nickel silicide (Ni2Si) [Pnma], suspended (001)-oriented film, 1.05 nm in thickness,, 18-atomic-layer slab, Ni-terminated on both sides, unrelaxed spacing of 0.64 Å to the subsurface Si layer, T = 300 K, transport along [010], projected onto atomic spheres | r²SCAN | fraction of the ballistic conductance carried by layer 7 from the top (Ni): 8.8 % | fraction of the ballistic conductance carried by layer 8 from the top (Si): 1.1 % | fraction of the ballistic conductance carried by layer 9 from the top (Ni): 8.4 %
B1 MgO, Sc incorporated on the Mg sublattice next to Ti incorporated on the Mg sublattice, charge +1, spin 1, about C2v symmetry, nucleus: Ti with 6 O at 2.13 to 2.16 Å, part of the defect and with the most spin | r2SCAN on HSE06 geometries | atomic spin population (Voronoi partitioning): 1.498 electrons